Simulation summary

When Ca3CuAl3Ge2 (P-62m) is calculated with r²SCAN (remark: metallic, and in good metals electrons carry most of the heat), the electronic part of the thermal conductivity at 300 K derived from the electrical resistivity via the W–F law is 25 W m⁻¹ K⁻¹, the Pugh's ratio B/G is 1.22, the P-wave velocity VP is 6.04 km/s, the shear wave velocity is 3.78 km/s, the average speed of sound is 4.17 km/s, the Debye characteristic temperature is 455 K and the minimum lattice thermal conductivity is 1.0 W m⁻¹ K⁻¹.
We ran r²SCAN on Hf2SnB (R-3m) and found that its cell volume per atom is 18.7 Å³/atom.
We ran r²SCAN on La2IrGa10 (I4/mmm) and found that its theoretical energy band gap is 0.00 eV.
We ran r²SCAN+rVV10 on C32H22Cl2N2O4Pd (P-1) and found that its effective mass of electrons is 3.80 m0.